{"formula": "MgBeSi2AsP3", "sg": "P1", "xc": "r2SCAN", "formation energy per atom [eV atom⁻¹]": -0.4}
{"formula": "hexagonal AuBaSn(11-20) surface", "sg": "P-6m2", "case": "7.3 Å slab", "xc": "r2SCAN", "N(E) within ~0.2 eV of E_F [states/eV per atom]": 0.756}
{"formula": "2H-SiC", "sg": "P63mc", "case": "Cu substituting for Si, 1 in 36", "xc": "r2SCAN", "calculated largest gap near E_F [eV]": 1.540, "calculated highest occupied to lowest unoccupied eigenvalue gap [eV]": 0.000, "experimental value": "undoped SiC (2H, P63mc): band gap = 3.3 eV (298 K, indirect, approximate)"}
{"formula": "trigonal HfS₈SnTi₂", "sg": "P3m1", "case": "neutral oxygen interstitial, relative to the pure elements, supercell of 36 atoms", "xc": "MACE-MPA-0+D3(BJ) (machine-learned potential)", "remark": "doubtful", "energy of formation [eV]": -1.1}
{"formula": "monoclinic Ag₄NbPt", "sg": "P2/m", "xc": "PBEsol", "N(E) within ~0.4 eV of E_F [states/eV per atom]": 0.651}
{"formula": "MgY2Se3", "sg": "I4/mmm", "xc": "PBEsol", "volume [Å³/atom]": 22}
{"formula": "tetragonal Al₄Ni₃Ru", "sg": "P4/mmm", "xc": "HISS", "N(E) within ~0.2 eV of E_F [states/eV per atom]": 0.218}
{"formula": "Ta3WRu2", "sg": "P4/mmm", "xc": "PET-MAD-S 1.6 (machine-learned potential)", "remark": "without LO-TO splitting", "highest phonon wavenumber at q = 0 (without LO–TO splitting) [1/cm]": 188}
{"formula": "monoclinic Ge₂O₇SnZr", "sg": "C2", "case": "neutral interstitial tin, relative to the pure elements, supercell of 33 atoms", "xc": "SevenNet-0 (machine-learned potential)", "energy of formation [eV]": 2.8}
{"formula": "trigonal GaIn₅N₅Sb", "sg": "P3m1", "case": "neutral nitrogen-site vacancy (site 4 of 5), relative to the pure elements, supercell of 36 atoms", "xc": "HSE06", "remark": "doubtful: it includes the strain energy of another functional's geometry", "energy of formation [eV]": 1.9}
{"formula": "tetragonal MoW₅(110) surface", "sg": "P4/mmm", "case": "8.9 Å slab", "xc": "r2SCAN+SOC", "E_surf [J/m2]": 3.5}
{"formula": "K2RuCl4Br2", "sg": "I4/mmm", "xc": "vdW-DF-C09", "N(E) within ~0.2 eV of E_F [states/eV per atom]": 0.609, "electron spin polarization in an energy window around E_F [%]": -99.44, "highest spin magnetic moment among all atomic sites [μB]": 1.339}